* Li2RaSiS4 [I-42m]: optB86b-vdW average volume per atom 22.6 Å³ per atom
* LaYTl2Te2S2 [P2/m]: vdW-DF-cx hole effective mass (harmonic mean over directions) 0.246 m0
* Mg3Sc4Ir [P4/mmm]: PBEsol (remark: doubtful) highest spin magnetic moment among all atomic sites 0.036 Bohr magnetons
* VP [Cmcm]: HSE06 min. optical phonon freq. at Γ (imag. as negative) 159.4 cm-1
* Zr4PtGa [I422]: PET-OMat-S (machine-learned potential) single-crystal elastic constant C44 38.22 GPa, polycrystalline Poisson's ratio ν (Hill average) 0.385, polycrystalline longitudinal sound velocity 4.134 km s⁻¹, polycrystalline transverse sound velocity 1.788 km s⁻¹, ΘD (elastic) 219.9 K
* Sc6O [P-31m]: AM05 (remark: without LO-TO splitting) highest Γ-point phonon frequency 372 cm-1
* Sc2SiTe [R-3m]: AM05 D(E) averaged from about 0.2 eV below to about 0.2 eV above EF 0.217 states/eV per atom, average band velocity magnitude at EF 5.701 10⁵ m/s
* BaSrLa2Ag8 [Immm]: PET-MAD-S 1.6 (machine-learned potential) B0 50 GPa